First-principles data

* TmAgGeTe3 (space group P3m1): r2SCAN+rVV10 K<sub>0</sub> 50 GPa
* CaRe<sub>4</sub>Si<sub>2</sub> (space group Cmmm, No. 65): r²SCAN K<sub>0</sub> 155 GPa
* Sr2PtAs2 (space group Immm): r²SCAN K<sub>0</sub> 62 GPa
* Ta<sub>2</sub>O<sub>3</sub>F<sub>3</sub> (space group R-3m, No. 166): r²SCAN K<sub>0</sub> 165 GPa
* HfTa3V6Si2 (space group P3m1): GGA-PBEsol K<sub>0</sub> 198 GPa
* Pb<sub>3</sub>BiNiNb<sub>3</sub>O<sub>13</sub> (space group P3<sub>1</sub>, No. 144): r²SCAN K<sub>0</sub> 94 GPa
* Tl2BaSnTe4 (space group I-42d): r2SCAN+rVV10 K<sub>0</sub> 27 GPa
* Sc<sub>2</sub>Mg<sub>12</sub>N<sub>3</sub> (space group P-3m1, No. 164): GGA-PBEsol K<sub>0</sub> 56 GPa
* ordered LiIn<sub>0.25</sub>Ga<sub>0.75</sub>Te<sub>2</sub> (space group P-4, No. 81): r2SCAN+rVV10 K<sub>0</sub> 30 GPa
* NZP (NZP): r2SCAN+rVV10 K<sub>0</sub> 95 GPa
* Cs<sub>2</sub>VO<sub>3</sub> (space group Cmcm, No. 63): r2SCAN+U K<sub>0</sub> 35 GPa
* LuYGaSbO<sub>7</sub> (space group P4<sub>1</sub>22, No. 91): r²SCAN K<sub>0</sub> 192 GPa
* Cs<sub>3</sub>Pt<sub>3</sub>In<sub>5</sub> (space group P-6m2, No. 187): r²SCAN K<sub>0</sub> 13 GPa
* Co<sub>2</sub>Al<sub>4</sub>O<sub>9</sub> (space group P-3c1, No. 165): r²SCAN K<sub>0</sub> 260 GPa
* HfZrO4 (space group P-1): r²SCAN K<sub>0</sub> 198 GPa
* CsPdTe (space group Pnma, No. 62): r²SCAN K<sub>0</sub> 20 GPa